Calculated properties

HSE06 on r2SCAN geometries predicts that an In atom (neighbours O at 2.09, 2.12, 2.20, 2.20, 2.27 and 2.29 Å; nearest metal Ga at 3.05 Å; 3.47 Å from the defect) at an O vacancy holding one H (charge 0; as H on metal; the missing O was bonded to 1 In, 1 Ga and 2 Zn; nearest metals Ga at 1.9 Å, Zn at 2.4 Å, Zn at 2.5 Å, In at 2.9 Å and Ga at 3.4 Å) in amorphous InGaZnO4 (cooled at 270 K/ps) (remark: a learned potential made the glass; this form is never the stable one in HSE06) has a net s spin on the atom (in its PAW sphere) of 0.003 electrons, a net p spin on the atom (in its PAW sphere) of 0.003 electrons and a net d spin on the atom (in its PAW sphere) of 0.001 electrons.
HISS predicts that a B interstitial (B_i) in monoclinic HfO2 (total spin moment of 1 μB in the +2 charge state and 0 μB in the +1 charge state, with a metastable structure in the +2 charge state) (remark: one charge is never the lowest (negative U); such values missed their lab check) has a relaxation energy (charge +2, from the geometry of charge +1) of 1.52 eV, a Huang Rhys factor (charge +2, from the geometry of charge +1) of 37, an effective phonon energy (charge +2, along the +2/+1 configuration coordinate) of 37 meV, a relaxation energy (charge +1, from the geometry of charge +2) of 1.51 eV, a Huang Rhys factor (charge +1, from the geometry of charge +2) of 35 and an effective phonon energy (charge +1, along the +2/+1 configuration coordinate) of 39 meV.
LAK on r2SCAN geometries gives an O atom (bonded to 1 In and 2 Ga; 3.64 Å from the defect) at interstitial H (charge +1; as a hydroxyl; nearest metals In at 2.7 Å, In at 2.7 Å, In at 2.7 Å, Ga at 3.0 Å and In at 3.3 Å) in amorphous InGaO_x (In/Ga = 1/1) (remark: such values missed their lab check; a learned potential made the glass) a quadrupole coupling C_Q of ¹⁷O of 5.12 MHz.
binary-encounter-Bethe (BEB) theory on Hartree-Fock orbitals with an ωB97M-V threshold predicts that gaseous MoClBr4 (name: tetrabromochloromolybdenum) (remark: not checked against measurements; its ionization threshold is unsure; Hartree-Fock's electronic state may differ from DFT's) has a total electron-impact ionization cross section at 10 eV of 0.0723 Å², a total electron-impact ionization cross section at 12 eV of 0.705 Å², a total electron-impact ionization cross section at 15 eV of 3.57 Å², a total electron-impact ionization cross section at 20 eV of 9.27 Å², a total electron-impact ionization cross section at 30 eV of 16.2 Å² and a total electron-impact ionization cross section at 50 eV of 21.2 Å².
LAK on r2SCAN geometries predicts that an O atom (bonded to 3 In and 1 Zn; 3.34 Å from the defect) at an O vacancy holding one H (charge +1; as H on metal; the missing O was bonded to 4 In; nearest metals In at 2.1 Å, In at 2.3 Å, In at 2.3 Å, In at 2.5 Å and Ga at 3.5 Å) in amorphous multicomponent oxide with In, Ga and Zn cations in a mole ratio of 3:1:2 (remark: such values missed their lab check; a learned potential made the glass) has a quadrupole coupling C_Q of ¹⁷O of -1.77 MHz.
DFT (LDA) predicts that rock-salt AlN doped with 8.33 at.% Yb (cation basis) (fully relaxed Al44Yb4N48 supercell, one special quasi-random structure) (remark: not checked against measurements) has a lattice constant a of 4.093 Å.
r2SCAN on r2SCAN+rVV10 geometries gives the reaction Si-N + NH3 → Si-NH2 + H-N of one molecule with one Si-N bond in amorphous SiOCN with 11% H (modelled as Si40O40N18C10H14) (at one 1.8 Å bond picked for a low transition state, with the attacked Si bonded to 1 O, 2 N and 1 C, and the leaving N to 3 Si at angles of 111° and 131° to the bond) (remark: not checked against measurements; the glass is a bond-switching model; other bonds change too) an energy of the molecule beside the bond before it reacts (relative to the free gas and the empty glass) of -0.11 eV.
r2SCAN-D4//ωB97X-D3(BJ) predicts that the gas-phase oxidative addition Ru(Me-amd)2(CO) + H2 → RuH2(Me-amd)2(CO) (Me-amd: N,N'-dimethylacetamidinate) (remark: the same calculation in ωB97M-V missed its lab check on transition metals' reaction enthalpies; a species has a lower, rearranged form) has a reaction enthalpy at 298 K of -2.0 kJ/mol.
DFT-r2SCAN predicts that an added Cu atom in a-Si2N2O (net charge 0, mean of the cells) (remark: a learned potential made the glass; charge or spin leaves the guest in some cells; an electronic state is unsure; the guest binds to a flaw of the glass in some cells) has a Bader charge of Cu (at the start of migration) of 0.51 e, a net spin moment (at the start of migration) of 1 μB, a distance from Cu to its nearest atom (at the start of migration) of 1.99 Å and a strain energy of the glass (at the start of migration) of 2.07 eV.
r2SCAN+rVV10 predicts that an isolated TiO2(001) slab of 3 cation layers cleaved from bulk anatase (I41/amd) (no adsorbates) (remark: this method missed its lab check) has a change from the bulk in the spacing between cation layers 1 and 2 (counted from the surface, mean of both faces) of -2.2 %.
DD-r2SCAN gives Pt replacing Hf (Pt_Hf) in ordered Hf0.5Zr0.5O2 (Pc, no. 7) (total spin moment of 0 μB in the -2 charge state and 1 μB in the -3 charge state, with a metastable structure in the -2 charge state) (remark: it has rearranged away from the named sites; one charge is never the lowest (negative U)) a mass-weighted displacement ΔQ between the charge states (-2/-3) of 3.92 amu^½ Å and a largest displacement of an atom between the charge states (-2/-3) of 0.53 Å.
transition-state theory on r2SCAN on r2SCAN+rVV10 geometries gives one Xe atom in low-density amorphous form of SiO2 (remark: not checked against measurements; the glass is a bond-switching model; may hold only below about 10^4 Pa; uncertain by an order of magnitude or more; a real film may be far more permeable; in some cells the top is approximate, as no saddle converged) a log10 of the permeability in mol/(m s Pa) (dilute gas, 25 °C, median over 5 cells) of -26.9.
PBEsol (partly with r2SCAN force constants) + T-matrix and Boltzmann transport gives Fe replacing Al (Fe_Al) in 2H-AlN (charge q = 0, 2S = 5, n_def = 1×10²⁰ cm⁻³) (remark: the same calculation in r2SCAN missed its lab check; leaves out scattering by the defect's spin or reorientation) a lattice thermal conductivity at 300 K (perpendicular to c) of 180 W/(m K) and a lattice thermal conductivity at 300 K (along c) of 174 W/(m K).
r2SCAN+rVV10 gives SiHMe3 adsorbed on Si0.5Ge0.5(100)-(2×1), with one H on each dimer atom (molecular adsorption, coverage 0.82 nm⁻²) (remark: one random arrangement of the alloy) a deformation energy of the surface of 0.00 eV, a deformation energy of the adsorbate of 0.00 eV, an interaction energy of the deformed adsorbate and surface of -0.31 eV and a nonlocal dispersion term of the adsorption energy of -0.24 eV.
optB88-vdW//rev-vdW-DF2 gives θ-CuAl2(001) slab with Al termination and a NH2 adsorbate layer (slab cell with a surface area of 1.46 nm²) (remark: not checked against measurements; the surface itself rearranges) a mean formation energy per adsorbate (8.2 per nm², against NH3(g) and H2(g)) of -1.01 eV and a mean formation energy per adsorbate (10.9 per nm², against NH3(g) and H2(g)) of -0.95 eV.
LAK on r2SCAN geometries predicts that an O atom (neighbours Ga at 1.92 Å (which has 4 O), Ga at 1.94 Å (4 O), In at 2.34 Å (5 O), In at 2.39 Å (6 O); 3.1 Å from the defect) at an O vacancy (charge +1; the missing O was bonded to 1 In, 1 Ga and 1 Zn; nearest metals Ga at 2.0 Å, Zn at 2.0 Å, In at 2.9 Å, Ga at 3.1 Å and Ga at 3.2 Å) in amorphous multicomponent oxide with In, Ga and Zn cations in a mole ratio of 1:2:1 (remark: not checked against measurements; a learned potential made the glass; this form is never the stable one in HSE06) has an isotropic ¹⁷O hyperfine coupling of -27.7 MHz, a principal ¹⁷O hyperfine value (smallest in size) of -19.2 MHz, a principal ¹⁷O hyperfine value (middle in size) of -19.4 MHz and a principal ¹⁷O hyperfine value (largest in size) of -44.5 MHz.
ωB97M-V without VV10//ωB97X-D3(BJ) gives gaseous AlMe(OMe) (name: methoxo(methyl)aluminium) (remark: not checked against measurements) a mean static electronic polarizability of 10.6 Å³.
DFT-HSE06 predicts that a Si dangling bond back-bonded to three Si atoms near the Si2N2O/Si(001) interface (at a depth of 1.0 Å in the Si from interface 2) (remark: one site in one model; this method failed its lab check) has a transition level above valence band of Si (0/-1) of 0.93 eV, a transition level below conduction band of Si (0/-1) of 0.20 eV, a transition level above valence band of amorphous Si2N2O (0/-1) of 2.71 eV and a transition level below conduction band of amorphous Si2N2O (0/-1) of 2.30 eV.
ωB97X-D3(BJ) predicts that the gas-phase reaction HCl + cyclo[OSiH2OSiH2OSiH2OSiH2] → HOSiH2OSiH2OSiH2OSiH2Cl (second reactant: a molecular model of a siloxane ring of four Si; surface modeled: silica) has a reaction entropy at 298 K and 1 bar of -120.7 J/(mol K) and a zero-point contribution to the reaction enthalpy of 12.1 kJ/mol.
PBE0-D3(BJ)//ωB97X-D3(BJ) gives the reaction CoI(CO)3(g) + e⁻ → Co(CO)3(g) + I⁻(g) (remark: not checked against measurements; a ground state's spin is unsure) a thermochemical threshold energy at 0 K of -0.55 eV.
r2SCAN+rVV10 on rescaled rev-vdW-DF2 geometries predicts that a single H-for-Co substitution 3.8 Å under the terminating Si plane of CoSi2(111) (H sits at the side of the vacancy, whose formation is included) (remark: the same calculation in rev-vdW-DF2 missed its lab check on pure metals; the thin clean slab is slightly more stable with its upper planes slid) has a substitution energy (H taken from gaseous ½ H2, Co returned to ferromagnetic solid Co) of 2.52 eV.
CCSD(T)//ωB97X-D3(BJ) predicts that gaseous RuHCl3 (name: trichlorohydridoruthenium) (remark: not checked against measurements; a ground state's spin is unsure; spin-contaminated) has a vertical electron affinity of 2.68 eV.
DFT-HSE06 gives polar orthorhombic (Pca21) HfO2 with La on 6.25% of the cation sites, compensating vacancies on 1.56% of the O sites and uncompensated vacancies on 3.12% of the O sites (stress-free, one quasi-random Hf30La2O61 cell, single domain, axis 1 the long one and 3 along the polarization as counted from fluorite) (remark: not checked against measurements) a piezoelectric constant e33 of -1.45 C/m², a piezoelectric constant e31 of -1.74 C/m², a piezoelectric constant e32 of -1.40 C/m², a piezoelectric constant e15 of -0.30 C/m² and a piezoelectric constant e24 of 0.50 C/m².
DD-PBE0 on HSE06 geometries gives the Au–N complex (Au_Si–N_Si) in diamond cubic Si (charge +1, spin 1/2, about C1 symmetry, nucleus: Si with 4 Si at 2.35 to 2.36 Å, 3.76 Å from the atom with the most spin) (remark: the isotropic part lacks core polarization) an isotropic ²⁹Si hyperfine coupling a of -15.8 MHz and an axial ²⁹Si hyperfine coupling b (A∥ = a + 2b) of -4.64 MHz.
ωB97M-V//ωB97X-D3(BJ) gives gaseous Os(OH)2 (name: dihydroxoosmium) (remark: a ground state's spin is unsure) a change in the anion's energy on relaxing from the neutral's geometry of -0.55 eV.
ωB97M-V//ωB97X-D3(BJ) gives the gas-phase dissociative electron attachment e⁻ + AlEtCl2 → AlEtCl⁻ + Cl (remark: not checked against measurements) a thermochemical threshold energy at 0 K of 3.56 eV.
CCSD(T)//ωB97X-D3(BJ) predicts that the gas-phase dissociative electron attachment e⁻ + SiH3(NMe2) → SiH2(NMe2)⁻ + H (remark: not checked against measurements) has a thermochemical threshold energy at 0 K of 2.66 eV.
DFT-HSE06 predicts that a-In-Zn-O (In:Zn = 5:1) containing an O_i defect (site that forms a peroxide in charge state 0, with one O bonded to In at 2.26 and 2.33 Å and the other to Zn at 2.06 Å and In at 2.29 and 2.36 Å) (remark: a learned potential made the glass; not checked against measurements, and a related check on crystals missed; the RPA puts such levels lower in energy; one site in one model) has a transition level below conduction band (0/-2) of 0.40 eV.
DD-PBE0 on HSE06 geometries predicts that the N–vacancy complex (N_C–V_C) in diamond (C) (charge -2, spin 1/2, about Cs symmetry, nucleus: C with 4 C at 1.53 to 1.55 Å, 2.45 Å from the atom with the most spin, mean of 2 alike, the higher in isotropic coupling's size of 2 such) has an isotropic ¹³C hyperfine coupling a of 21.2 MHz, an axial ¹³C hyperfine coupling b (A∥ = a + 2b) of 2.54 MHz and a net spin on the atom (in its Voronoi cell) of 0.020 electrons.
DD-RSH-CAM predicts that Pt replacing C (Pt_C) in 4H-SiC (site 2a, first coordination shell 4 × Si, average site–Si distance 1.89 Å) (remark: a charge may not be stable) has a zero phonon line (hole capture at charge +1) of 2.19 eV, a relaxation energy (hole capture at charge +1) of 0.58 eV, a mean phonon energy (hole capture at charge +1) of 54 meV, a classical barrier to nonradiative capture (hole capture at charge +1) of 1.11 eV, an emission peak if radiative (hole capture at charge +1) of 1.61 eV and an emission width at 300 K (hole capture at charge +1) of 0.47 eV.
r2SCAN+rVV10 gives isolated Ir atom on defective free-standing ML 1T-SnS2 (one V_S, upper S sublayer) (initial adsorption site, atom arriving from below) a net spin moment of 1 μB.
DFT-r2SCAN predicts that a-Ga-Zn-O (Ga:Zn = 2:1) containing an F_i defect (site where it relaxes to a fluoride ion in the -1 charge state, F coordinated to Ga (1.91 Å) and Zn (1.96 Å), Fermi level at the CBM, relative to ½F2) (remark: a learned potential made the glass; not checked against measurements; one site in one model) has a formation energy (charge -1) of -3.22 eV.